Computed values

gas-phase reaction Si(NCO)(OMe)3 → Si(OMe)3 + NCO
functional: a collision-limit estimate on r²SCAN-D4//PBE0-D3(BJ)
remark: not checked against measurements
upper bound on log10(k∞/s⁻¹) at 200 °C: -38.1
upper bound on log10(k∞/s⁻¹) at 300 °C: -28.3
upper bound on log10(k∞/s⁻¹) at 400 °C: -21.3

the gas-phase reaction Zn(dmae)2 → Zn(dmae) + dmae, dmae: 2-dimethylaminoethoxo
functional: a collision-limit estimate on ωB97M(2)//PBE0-D3(BJ)
remark: not checked against measurements
upper bound on log10(k∞/s⁻¹) at 200 °C: -24.8
upper bound on log10(k∞/s⁻¹) at 300 °C: -16.7
upper bound on log10(k∞/s⁻¹) at 400 °C: -11.0

the gas-phase reaction Sb(CF3)Cl2 → SbCl2 + CF3
functional: a collision-limit estimate on ωB97M(2)//PBE0-D3(BJ)
remark: not checked against measurements
upper bound on log10(k∞/s⁻¹) at 200 °C: -5.7
upper bound on log10(k∞/s⁻¹) at 300 °C: -1.4
upper bound on log10(k∞/s⁻¹) at 400 °C: 1.6

gas-phase reaction ZrCp2Cl2 → ZrCpCl2 + Cp
functional: a collision-limit estimate on ωB97M(2)//PBE0-D3(BJ)
remark: not checked against measurements
upper bound on log10(k∞/s⁻¹) at 200 °C: -21.2
upper bound on log10(k∞/s⁻¹) at 300 °C: -13.8
upper bound on log10(k∞/s⁻¹) at 400 °C: -8.7

the gas-phase reaction GaMe3(SMe2) → GaMe3 + Me2S
functional: a collision-limit estimate on ωB97M-V//PBE0-D3(BJ)
remark: not checked against measurements
upper bound on log10(k∞/s⁻¹) at 200 °C: 11.8
upper bound on log10(k∞/s⁻¹) at 300 °C: 12.8

gas-phase reaction SbH2(NH2) → SbH2 + NH2
functional: a collision-limit estimate on PBE0-D3(BJ)
remark: not checked against measurements
upper bound on log10(k∞/s⁻¹) at 200 °C: -9.8
upper bound on log10(k∞/s⁻¹) at 300 °C: -5.1
upper bound on log10(k∞/s⁻¹) at 400 °C: -1.8

gas-phase reaction Ti(NEtMe)4 → Ti(NEtMe)3 + NEtMe
functional: a collision-limit estimate on r²SCAN-D4//PBE0-D3(BJ)
remark: not checked against measurements
upper bound on log10(k∞/s⁻¹) at 200 °C: -14.9
upper bound on log10(k∞/s⁻¹) at 300 °C: -8.7
upper bound on log10(k∞/s⁻¹) at 400 °C: -4.4

gas-phase reaction YHCl2 → YCl2 + H
functional: a collision-limit estimate on PBE0-D3(BJ)
remark: not checked against measurements
upper bound on log10(k∞/s⁻¹) at 200 °C: -15.1
upper bound on log10(k∞/s⁻¹) at 300 °C: -9.6
upper bound on log10(k∞/s⁻¹) at 400 °C: -5.8

the gas-phase reaction Hf(NMe2)3(OtBu) → Hf(NMe2)2(OtBu) + NMe2
functional: a collision-limit estimate on ωB97M-V//PBE0-D3(BJ)
remark: not checked against measurements
upper bound on log10(k∞/s⁻¹) at 200 °C: -23.2
upper bound on log10(k∞/s⁻¹) at 300 °C: -15.7
upper bound on log10(k∞/s⁻¹) at 400 °C: -10.5

the gas-phase reaction MoCl5Br → MoCl5 + Br
functional: a collision-limit estimate on ωB97M-V//PBE0-D3(BJ)
remark: not checked against measurements; unsure, as CCSD(T) disagrees; at the collision or kT/h limit
upper bound on log10(k∞/s⁻¹) at 200 °C: 13.0
upper bound on log10(k∞/s⁻¹) at 300 °C: 13.1
upper bound on log10(k∞/s⁻¹) at 400 °C: 13.1

gas-phase reaction Hf(SiCl3)Cl3 → HfCl3 + SiCl3
functional: a collision-limit estimate on r²SCAN-D4//PBE0-D3(BJ)
remark: not checked against measurements
upper bound on log10(k∞/s⁻¹) at 200 °C: -7.8
upper bound on log10(k∞/s⁻¹) at 300 °C: -3.0
upper bound on log10(k∞/s⁻¹) at 400 °C: 0.4

the gas-phase reaction ZrCl(OiPr)3 → Zr(OiPr)3 + Cl
functional: a collision-limit estimate on ωB97M(2)//PBE0-D3(BJ)
remark: not checked against measurements
upper bound on log10(k∞/s⁻¹) at 200 °C: -37.7
upper bound on log10(k∞/s⁻¹) at 300 °C: -27.9
upper bound on log10(k∞/s⁻¹) at 400 °C: -21.1

gas-phase reaction ZrCl3(OiPr) → ZrCl3 + OiPr
functional: a collision-limit estimate on ωB97M-V//PBE0-D3(BJ)
remark: not checked against measurements
upper bound on log10(k∞/s⁻¹) at 200 °C: -35.8
upper bound on log10(k∞/s⁻¹) at 300 °C: -26.3
upper bound on log10(k∞/s⁻¹) at 400 °C: -19.6

gas-phase reaction MoO2(OEt)2 → MoO2(OEt) + OEt
functional: a collision-limit estimate on PBE0-D3(BJ)
remark: not checked against measurements
upper bound on log10(k∞/s⁻¹) at 200 °C: -22.6
upper bound on log10(k∞/s⁻¹) at 300 °C: -15.1
upper bound on log10(k∞/s⁻¹) at 400 °C: -9.8

gas-phase reaction IrCp(CO)(thf) → IrCp(thf) + CO, thf: tetrahydrofuran
functional: a collision-limit estimate on CCSD(T)//PBE0-D3(BJ)
remark: not checked against measurements
upper bound on log10(k∞/s⁻¹) at 200 °C: -11.2
upper bound on log10(k∞/s⁻¹) at 300 °C: -5.9
upper bound on log10(k∞/s⁻¹) at 400 °C: -2.2

the gas-phase reaction AsBr → As + Br
functional: a collision-limit estimate on ωB97M(2)//PBE0-D3(BJ)
remark: not checked against measurements
upper bound on log10(k∞/s⁻¹) at 200 °C: -13.3
upper bound on log10(k∞/s⁻¹) at 300 °C: -8.4
upper bound on log10(k∞/s⁻¹) at 400 °C: -5.0

gas-phase reaction [Ag(OH)]2 → 2 Ag(OH)
functional: a collision-limit estimate on PBE0-D3(BJ)
remark: not checked against measurements
upper bound on log10(k∞/s⁻¹) at 200 °C: -0.4
upper bound on log10(k∞/s⁻¹) at 300 °C: 2.7
upper bound on log10(k∞/s⁻¹) at 400 °C: 4.8

the gas-phase reaction Bi(iPr)3 → Bi(iPr)2 + iPr
functional: a collision-limit estimate on r²SCAN-D4//PBE0-D3(BJ)
remark: not checked against measurements
upper bound on log10(k∞/s⁻¹) at 200 °C: 2.6
upper bound on log10(k∞/s⁻¹) at 300 °C: 5.7
upper bound on log10(k∞/s⁻¹) at 400 °C: 7.8

gas-phase reaction AsMe2(OH) → AsMe2 + OH
functional: a collision-limit estimate on r²SCAN-D4//PBE0-D3(BJ)
remark: not checked against measurements
upper bound on log10(k∞/s⁻¹) at 200 °C: -19.7
upper bound on log10(k∞/s⁻¹) at 300 °C: -13.2
upper bound on log10(k∞/s⁻¹) at 400 °C: -8.6

the gas-phase reaction Mo(CO)5(OH2) → Mo(CO)5 + H2O
functional: a collision-limit estimate on ωB97M(2)//PBE0-D3(BJ)
remark: not checked against measurements
upper bound on log10(k∞/s⁻¹) at 200 °C: 7.5
upper bound on log10(k∞/s⁻¹) at 300 °C: 9.0
upper bound on log10(k∞/s⁻¹) at 400 °C: 10.1

gas-phase reaction GaEt3(OMe2) → GaEt3 + Me2O
functional: a collision-limit estimate on r²SCAN-D4//PBE0-D3(BJ)
remark: not checked against measurements
upper bound on log10(k∞/s⁻¹) at 200 °C: 12.2

gas-phase reaction [Zn(OMe)2]2 → 2 Zn(OMe)2
functional: a collision-limit estimate on r²SCAN-D4//PBE0-D3(BJ)
remark: not checked against measurements
upper bound on log10(k∞/s⁻¹) at 200 °C: 0.2
upper bound on log10(k∞/s⁻¹) at 300 °C: 3.4
upper bound on log10(k∞/s⁻¹) at 400 °C: 5.6

the gas-phase reaction Ga(NMe2)2(OiPr) → Ga(NMe2)(OiPr) + NMe2
functional: a collision-limit estimate on r²SCAN-D4//PBE0-D3(BJ)
remark: not checked against measurements
upper bound on log10(k∞/s⁻¹) at 200 °C: -9.9
upper bound on log10(k∞/s⁻¹) at 300 °C: -4.7
upper bound on log10(k∞/s⁻¹) at 400 °C: -1.1

gas-phase reaction GaHCl2 → GaCl2 + H
functional: a collision-limit estimate on r²SCAN-D4//PBE0-D3(BJ)
remark: not checked against measurements
upper bound on log10(k∞/s⁻¹) at 200 °C: -17.9
upper bound on log10(k∞/s⁻¹) at 300 °C: -11.9
upper bound on log10(k∞/s⁻¹) at 400 °C: -7.7

gas-phase reaction SnCl2(AsH3) → SnCl2 + AsH3
functional: a collision-limit estimate on PBE0-D3(BJ)
remark: not checked against measurements
upper bound on log10(k∞/s⁻¹) at 200 °C: 12.2
upper bound on log10(k∞/s⁻¹) at 300 °C: 13.0

the gas-phase reaction HfBr(NMe2)3 → HfBr(NMe2)2 + NMe2
functional: a collision-limit estimate on ωB97M-V//PBE0-D3(BJ)
remark: not checked against measurements
upper bound on log10(k∞/s⁻¹) at 200 °C: -24.1
upper bound on log10(k∞/s⁻¹) at 300 °C: -16.3
upper bound on log10(k∞/s⁻¹) at 400 °C: -10.8

gas-phase reaction SnCl4 → SnCl3 + Cl
functional: a collision-limit estimate on PBE0-D3(BJ)
remark: not checked against measurements
upper bound on log10(k∞/s⁻¹) at 200 °C: -19.9
upper bound on log10(k∞/s⁻¹) at 300 °C: -13.4
upper bound on log10(k∞/s⁻¹) at 400 °C: -8.8

gas-phase reaction WOF4(NH2Me) → WOF4 + MeNH2
functional: a collision-limit estimate on ωB97M-V//PBE0-D3(BJ)
remark: not checked against measurements
upper bound on log10(k∞/s⁻¹) at 200 °C: 5.1
upper bound on log10(k∞/s⁻¹) at 300 °C: 7.3
upper bound on log10(k∞/s⁻¹) at 400 °C: 8.9

gas-phase reaction SnH3(iBu) → SnH3 + iBu
functional: a collision-limit estimate on ωB97M(2)//PBE0-D3(BJ)
remark: not checked against measurements
upper bound on log10(k∞/s⁻¹) at 200 °C: -12.2
upper bound on log10(k∞/s⁻¹) at 300 °C: -6.8
upper bound on log10(k∞/s⁻¹) at 400 °C: -3.0

gas-phase reaction NbF4(NCO) → NbF4 + NCO
functional: a collision-limit estimate on PBE0-D3(BJ)
remark: not checked against measurements
upper bound on log10(k∞/s⁻¹) at 200 °C: -22.2
upper bound on log10(k∞/s⁻¹) at 300 °C: -15.0
upper bound on log10(k∞/s⁻¹) at 400 °C: -10.0

gas-phase reaction ReCp(vtms)(CO)2 → ReCp(CO)2 + SiMe3(vinyl), vtms: vinyltrimethylsilane
functional: a collision-limit estimate on ωB97M-V//PBE0-D3(BJ)
remark: not checked against measurements
upper bound on log10(k∞/s⁻¹) at 200 °C: -4.6
upper bound on log10(k∞/s⁻¹) at 300 °C: -0.2
upper bound on log10(k∞/s⁻¹) at 400 °C: 2.8

the gas-phase reaction ZrCp2(OEt)2 → ZrCp2(OEt) + OEt
functional: a collision-limit estimate on PBE0-D3(BJ)
remark: not checked against measurements
upper bound on log10(k∞/s⁻¹) at 200 °C: -20.0
upper bound on log10(k∞/s⁻¹) at 300 °C: -12.8
upper bound on log10(k∞/s⁻¹) at 400 °C: -7.8